The reaction Hf(NEtMe)4 → C12H31HfN4* + H* (by C-H scission; Hf(NEtMe)4 = tetrakis(ethylmethylamido)hafnium) on Ru(0001) precovered with one monolayer of H in threefold fcc hollows (1.01 nm² cell) was studied in r2SCAN+rVV10 (remark: crowded by its periodic images), where its Bader charge of the reacting Ru atom at the transition state equals 0.19 e, its Bader charge of the reacting C atom at the transition state equals 0.69 e and its Bader charge of the reacting H atom at the transition state equals -0.12 e.